{"compound": "gas-phase electron-impact dissociative ionization ZnCl2(AsH3) + e⁻ → Cl⁺ + ZnCl(AsH3) + 2e⁻", "method": "CCSD(T)//ωB97X-D3(BJ)", "remark": "not checked against measurements", "thermodynamic threshold (T = 0 K) [eV]": 17.46}
{"compound": "gas-phase ion-pair formation e⁻ + SiH2(thf) → SiH2⁻ + THF⁺ + e⁻", "system": "thf: tetrahydrofuran", "method": "B2GP-PLYP-D3(BJ)//ωB97X-D3(BJ)", "remark": "not checked against measurements", "thermodynamic threshold (T = 0 K) [eV]": 9.26}
{"compound": "gas-phase dissociative ionization e⁻ + RuMe4 → RuMe3⁺ + CH3 + 2 e⁻", "method": "ωB97M-V//ωB97X-D3(BJ)", "remark": "not checked against measurements", "thermodynamic threshold (T = 0 K) [eV]": 9.97}
{"compound": "gas-phase dissociative electron attachment e⁻ + GaCl2(dmp) → GaCl(dmp)⁻ + Cl", "system": "dmp: 3-dimethylaminopropyl", "method": "PBE0-D3(BJ)//ωB97X-D3(BJ)", "remark": "not checked against measurements", "thermodynamic threshold (T = 0 K) [eV]": 3.40}
{"compound": "the gas-phase dissociative electron attachment e⁻ + CuMe → Cu⁻ + CH3", "method": "r²SCAN-D4//ωB97X-D3(BJ)", "remark": "not checked against measurements", "thermodynamic threshold (T = 0 K) [eV]": 1.18}
{"compound": "electron-attachment-induced OH loss from gas-phase BH(OH)2 giving BH(OH)⁻", "method": "PBE0-D3(BJ)//ωB97X-D3(BJ)", "remark": "not checked against measurements", "thermodynamic threshold (T = 0 K) [eV]": 6.26}
{"compound": "gas-phase ion-pair formation e⁻ + Nb(O)Me3 → Nb(O)Me2⁺ + CH3⁻ + e⁻", "method": "PBE0-D3(BJ)//ωB97X-D3(BJ)", "remark": "not checked against measurements", "thermodynamic threshold (T = 0 K) [eV]": 10.44}
{"compound": "the gas-phase dissociative electron attachment e⁻ + RuF2 → RuF⁻ + F", "method": "CCSD(T)//ωB97X-D3(BJ)", "remark": "not checked against measurements", "thermodynamic threshold (T = 0 K) [eV]": 3.77}
{"compound": "the gas-phase ion-pair formation e⁻ + BFCl → BF⁺ + Cl⁻ + e⁻", "method": "ωB97M-V//ωB97X-D3(BJ)", "remark": "not checked against measurements", "thermodynamic threshold (T = 0 K) [eV]": 10.25}
{"compound": "Br⁻ production by DEA to gas-phase PtBr3 with PtBr2 as the neutral fragment", "method": "r²SCAN-D4//ωB97X-D3(BJ)", "remark": "not checked against measurements", "thermodynamic threshold (T = 0 K) [eV]": -1.63}
{"compound": "dissociative (e,2e) ionization of gas-phase Si3Cl8 to SiCl3⁺ and neutral Si(SiCl3)Cl2", "system": "parent molecule: octachlorotrisilane", "method": "r²SCAN-D4//ωB97X-D3(BJ)", "remark": "not checked against measurements", "thermodynamic threshold (T = 0 K) [eV]": 10.90}
{"compound": "gas-phase ion-pair dissociation e⁻ + ZnCl2(CO) → ZnCl(CO)⁺ + Cl⁻ + e⁻", "method": "B2GP-PLYP-D3(BJ)//ωB97X-D3(BJ)", "remark": "not checked against measurements", "thermodynamic threshold (T = 0 K) [eV]": 7.99}
{"compound": "gas-phase dissociative electron attachment e⁻ + CoCp(NH3) → Co(NH3)⁻ (as loosely held pieces) + Cp", "method": "r²SCAN-D4//ωB97X-D3(BJ)", "remark": "not checked against measurements", "thermodynamic threshold (T = 0 K) [eV]": 3.19}
{"compound": "the gas-phase ion-pair formation e⁻ + PH2(tBu) → PH(tBu)⁺ (rearranged) + H⁻ + e⁻", "method": "B2GP-PLYP-D3(BJ)//ωB97X-D3(BJ)", "remark": "not checked against measurements", "thermodynamic threshold (T = 0 K) [eV]": 9.50}
{"compound": "dissociative electron ionisation of an isolated BaI molecule (products: Ba, I⁺, 2 e⁻)", "method": "PBE0-D3(BJ)//ωB97X-D3(BJ)", "remark": "not checked against measurements; the neutral has a lower form", "thermodynamic threshold (T = 0 K) [eV]": 13.77}
{"compound": "gas-phase dissociative electron attachment e⁻ + GeEtCl2 → GeEtCl⁻ + Cl", "method": "PBE0-D3(BJ)//ωB97X-D3(BJ)", "remark": "not checked against measurements", "thermodynamic threshold (T = 0 K) [eV]": 1.70}
{"compound": "Pt⁺ + F + 2e⁻ channel of gas-phase PtF electron ionization", "method": "CCSD(T)//ωB97X-D3(BJ)", "remark": "not checked against measurements; includes a large, rough spin-orbit shift", "thermodynamic threshold (T = 0 K) [eV]": 12.31}
{"compound": "the gas-phase dissociative ionization e⁻ + TaEtCl2 → TaCl2⁺ + C2H5 + 2 e⁻", "method": "PBE0-D3(BJ)//ωB97X-D3(BJ)", "remark": "not checked against measurements; a ground state's spin is unsure", "thermodynamic threshold (T = 0 K) [eV]": 10.57}
{"compound": "the gas-phase dissociative electron attachment e⁻ + W(SiMe3)F5 → WF5⁻ + SiMe3", "method": "r²SCAN-D4//ωB97X-D3(BJ)", "remark": "not checked against measurements", "thermodynamic threshold (T = 0 K) [eV]": -0.10}
{"compound": "HfH⁻ formation by electron attachment to gas-phase Hf(O)H with loss of a neutral oxygen atom", "method": "r²SCAN-D4//ωB97X-D3(BJ)", "remark": "not checked against measurements", "thermodynamic threshold (T = 0 K) [eV]": 7.58}
{"compound": "gas-phase electron-impact dissociative ionization CoH(CO)2 + e⁻ → H⁺ + Co(CO)2 + 2e⁻", "method": "ωB97M-V//ωB97X-D3(BJ)", "remark": "not checked against measurements; the double hybrid and the other functionals disagree", "thermodynamic threshold (T = 0 K) [eV]": 15.70}
{"compound": "dissociative (e,2e) ionization of gas-phase Ni(C2H4)(CO) to CO⁺ and neutral Ni(C2H4)", "method": "B2GP-PLYP-D3(BJ)//ωB97X-D3(BJ)", "remark": "not checked against measurements", "thermodynamic threshold (T = 0 K) [eV]": 16.65}
{"compound": "O⁻ production by DEA to gas-phase MnOBr with MnBr as the neutral fragment", "method": "PBE0-D3(BJ)//ωB97X-D3(BJ)", "remark": "not checked against measurements", "thermodynamic threshold (T = 0 K) [eV]": 2.56}
{"compound": "gas-phase DI channel e⁻ + GeBr2I2 → 2e⁻ + GeBr2I⁺ + I", "method": "ωB97M-V//ωB97X-D3(BJ)", "remark": "not checked against measurements", "thermodynamic threshold (T = 0 K) [eV]": 10.22}
{"compound": "the gas-phase dissociative electron attachment e⁻ + CH3CF=CH2 → CH3CFCH⁻ (as loosely held pieces) + H", "system": "parent molecule: 2-fluoropropene", "method": "PBE0-D3(BJ)//ωB97X-D3(BJ)", "remark": "not checked against measurements", "thermodynamic threshold (T = 0 K) [eV]": 2.98}
{"compound": "the gas-phase dissociative ionization e⁻ + SbMe2(NHMe) → SbMe(NHMe) + CH3⁺ + 2 e⁻", "method": "CCSD(T)//ωB97X-D3(BJ)", "remark": "not checked against measurements", "thermodynamic threshold (T = 0 K) [eV]": 12.27}
{"compound": "the gas-phase dissociative electron attachment e⁻ + Li(OH) → Li + OH⁻", "method": "CCSD(T)//ωB97X-D3(BJ)", "remark": "not checked against measurements", "thermodynamic threshold (T = 0 K) [eV]": 2.65}
{"compound": "gas-phase ion-pair dissociation e⁻ + CHI → CH⁺ + I⁻ + e⁻", "method": "CCSD(T)//ωB97X-D3(BJ)", "remark": "not checked against measurements; a ground state's spin is unsure; spin-contaminated", "thermodynamic threshold (T = 0 K) [eV]": 10.28}
{"compound": "H⁻ production by DEA to gas-phase CH2Cl2 with CHCl2 as the neutral fragment", "method": "CCSD(T)//ωB97X-D3(BJ)", "remark": "not checked against measurements", "thermodynamic threshold (T = 0 K) [eV]": 3.35}
{"compound": "the gas-phase dissociative ionization e⁻ + SnCl2(NH3) → SnCl2 + NH3⁺ + 2 e⁻", "method": "r²SCAN-D4//ωB97X-D3(BJ)", "remark": "not checked against measurements", "thermodynamic threshold (T = 0 K) [eV]": 10.87}
{"compound": "gas-phase dissociative electron attachment e⁻ + SiMe2(NC4H8) → SiMe2 + NC4H8⁻", "system": "ligand: pyrrolidino", "method": "PBE0-D3(BJ)//ωB97X-D3(BJ)", "remark": "not checked against measurements", "thermodynamic threshold (T = 0 K) [eV]": 2.52}
{"compound": "dissociative (e,2e) ionization of gas-phase AlH2(SiH3) to SiH3⁺ and neutral AlH2", "method": "ωB97M-V//ωB97X-D3(BJ)", "remark": "not checked against measurements", "thermodynamic threshold (T = 0 K) [eV]": 10.99}